DFT results

## cubic boron nitride, substitutional Mg on the B site neighboring substitutional Mg on the B site, global-minimum configuration found for each charge state
DD-r2SCAN results
remark: the pair may not be bound; not checked against measurements
lowest diagonal component of the elastic dipole tensor in its principal axes, for charge state -2 and a Fermi level at the valence band edge (positive if it swells the crystal): 45.5 eV
elastic dipole tensor, middle principal component, q = -2, EF at VBM, positive if the defect expands the lattice: 56.1 eV
maximum eigenvalue of the elastic dipole tensor Pij for q = -2 and EF = E_VBM (positive = expansive): 57.8 eV

## an O dangling bond (backed by two Al) with added H near the interface of amorphous Al2O3 on monolayer MoS2, 1.3 Å into the amorphous Al2O3 from interface 1
HSE06+D3(BJ) results
remark: one site in one model; the defect moves or rebonds away from this site; a lower structure may be missing; not checked against measurements
passivation reaction energy (negative = exothermic) with H2 molecules as the reservoir, EF at mid-gap of monolayer MoS2: -2.15 eV

## amorphous oxide of Ga and Zn in the atomic ratio 1:1, Ga atom (bonded to 4 O at 1.78 to 1.88 Å), no defects, quench #4
LAK on r2SCAN geometries results
remark: such values missed their lab check; a learned potential made the glass
⁷¹Ga quadrupolar coupling constant C_Q: -16.1 MHz

## hydroxylated rutile SnO2(110), with 4.7 terminal OH and 4.7 bridging OH per nm², reaction OH* + tBuOH → OtBu* + H2O (surface group's replacement), 1.29 nm² cell
rev-vdW-DF2//r2SCAN+rVV10 results
remark: not checked against measurements; sensitive to the slab's thickness
E(separated products) − E(separated reactants): 0.11 eV

## magnesium oxide, substitutional B on the Mg site neighboring substitutional Ti on the Mg site, charge +1, C1 symmetry, local vibrational mode: the 4th highest of 4
r2SCAN results
remark: its lab check passed, but had no case like this
harmonic wavenumber: 750 1/cm
harmonic local-mode frequency with boron-10 substituted for the defect's boron-11 atom: 770 1/cm

## Ga2O3 (amorphous), O atom (neighbours Ga at 1.78 Å (which has 4 O), Ga at 1.83 Å (5 O)), quenched sample no. 7, free of defects, convolved with a 1 eV broadening function, energies calibrated on the observed peak of ZnO
r2SCAN with half a core hole results
remark: such values missed their lab check; a learned potential made the glass
photon energy at which the O K-edge absorption cross section first reaches 0.25 Mb: 532.27 eV
normalized first moment of the O K-edge XAS spectrum over 528–548 eV: 538.68 eV
energy position of peak 1 of 3 in the O K-edge X-ray absorption near-edge structure: 535.0 eV
photon energy of O K-edge absorption peak 2 of 3: 536.9 eV
energy position of peak 3 of 3 in the O K-edge absorption spectrum: 540.5 eV

## amorphous InGaZnO_x (In/Ga/Zn molar ratio 1/4/1), O atom (bonded to 1 In, 1 Ga and 1 Zn; 3.21 Å from the defect) at an O vacancy holding two H (charge +2; as one H on metal and a hydroxyl; the missing O was bonded to 1 In, 1 Ga and 2 Zn; nearest metals Zn at 1.9 Å, Zn at 2.0 Å, Ga at 2.2 Å, In at 2.4 Å and Ga at 3.5 Å)
LAK on r2SCAN geometries results
remark: such values missed their lab check; a learned potential made the glass; the structure isn't a minimum in HSE06
¹⁷O NMR quadrupolar coupling parameter C_Q: 4.22 MHz

## pristine Rh(111), ordered monolayer of the carboxylic acid C9H18O2 (R-COOH → RCOO* + ½ H2, R = octyl), grafting density 4.02 molecules/nm², 1 per simulation cell
BEEF-vdW on rev-vdW-DF2 geometries results
remark: not checked against measurements
energy of reaction per attached molecule starting from the unfunctionalised substrate and the gas (negative if downhill): -1.07 eV
substrate workfunction (WF) before SAM deposition: 5.35 eV

## a single Pt adatom at an A step (with a square microfacet) of Ru(0001)
transition-state theory on PBEsol results
remark: the same calculation in r2SCAN+rVV10 missed its lab check on barriers
rate constant k(25 °C) per path for hops along the step's lower edge: 0.033 s⁻¹
rate constant k(100 °C) per path for hops along the step's lower edge: 22 s⁻¹
rate constant k(250 °C) per path for hops along the step's lower edge: 36000 s⁻¹
rate constant k(400 °C) per path for hops along the step's lower edge: 2.2e+06 s⁻¹

## single C atom inserted into amorphous W64B20N16, one model cell, minimum-energy site, neighbouring W atoms at 2.06, 2.08, 2.12, 2.25 and 2.26 Å
r2SCAN results
remark: a most stable site has a host atom moved to another place, and a lower one may have been missed; a learned potential made the glass
ω_min of the three C vibrational modes in the frozen-host approximation: 496 1/cm
rigid-host ν_vib(C) for the middle of the three modes: 516 1/cm
C vibrational frequency (frozen host, highest of three modes): 723 1/cm

## titanium disilicide (Cmcm, No. 63), interstitial S (S_i) diffusion, S replacing Si by kick-out, maximum-energy transition state for long-range migration in all three dimensions, coordination of S: 5 Si + 2 Ti, host Si shifted off lattice sites
r2SCAN results
d_min(S-Si): 2.04 Å
d_min(S-Ti): 2.37 Å
d(S–V_Si) with the vacancy at the nearest ideal Si site: 1.30 Å
jump length of S: 1.95 Å

## SiCH3 on nickel-terminated δ-Ni2Si(100) (axes b < a < c) with a pre-existing PF3 coverage of 2.9 per nm², supercell area of 1.05 nm²
optB88-vdW//rev-vdW-DF2 results
remark: the same calculation in rev-vdW-DF2 missed its lab check on clean surfaces
formation energy relative to CH4(g), SiH4(g) and H2(g): -0.60 eV
coverage-induced change in adsorption energy from the clean surface (positive if weaker): 0.02 eV

## reaction Cu(hfac)(cod)* → Cu(hfac)* + cod* on Al-terminated θ-CuAl2(001) precovered with 1.6 hfac per nm², 1.83 nm² cell, cod: 1,5-cyclooctadiene, hfac: hexafluoroacetylacetonate
r2SCAN+rVV10//rev-vdW-DF2 results
remark: the same calculation in rev-vdW-DF2 missed its lab check on clean surfaces' barriers; the barrier may be far too high, as the path may not begin at the reactant's lowest pose; the surface itself rearranges; the layer rearranges into a higher form than its reference, and a lower one may exist; it binds differently on the clean surface; further bonds break past the saddle
ETS(covered) − ETS(clean), both relative to the gas phase: 1.19 eV

## amorphous InGaZnO_x (In/Ga/Zn molar ratio 1/1/4), O atom (bonded to 2 Ga and 1 Zn; 2.91 Å from the defect) at an O vacancy holding one H (charge +1; as H on metal; the missing O was bonded to 1 Ga and 2 Zn; nearest metals Ga at 1.8 Å, Zn at 2.1 Å, Zn at 2.8 Å, Zn at 3.2 Å and Zn at 3.3 Å)
r2SCAN results
remark: such values missed their lab check; a learned potential made the glass
¹⁷O NMR quadrupolar coupling parameter C_Q: 4.82 MHz
quadrupolar asymmetry parameter ηQ: 0.80

## TiN(100) after 8.4 per nm² N-to-2 O replacements on the bare surface, recoil ejection of TiO from the surface, outward-normal kick to the whole TiO group incl. shared ligands, 1 Ti-N, 3 Ti-O and 2 O-Ti bonds to the surface, Ti 2.55 Å below the highest atom, 0.71 nm² cell, 0 K, one trajectory, 12.57 eV recoil
r2SCAN molecular dynamics results
maximum slab-atom displacement d_max as the TiO clears the surface: 0.44 Å

## amorphous oxide of Ga and Zn in the atomic ratio 1:5, Zn atom (bonded to 4 O; 3.28 Å from the defect) at an O vacancy with one H 2.6 Å away (charge -1; as H on metal; the missing O was bonded to 1 Ga and 2 Zn; the metals nearest to the vacant site are Zn at 1.4 Å, Zn at 1.5 Å, Zn at 1.8 Å, Ga at 2.5 Å and Zn at 2.9 Å)
r2SCAN results
remark: not checked against measurements; a learned potential made the glass; it may ionize in a larger cell; metals trap two of the electrons, and in HSE06 such forms are almost never as stable as charge +1; without the cell's charged background, about 0.2 eV higher per unit of positive charge; with the core hole its sign may differ
initial-state contribution to the Zn 1s binding energy shift from the average over Zn atoms in the defect-free film: -0.20 eV
initial-state chemical shift of the Zn 1s XPS binding energy from the same atom's defect-free value: 0.04 eV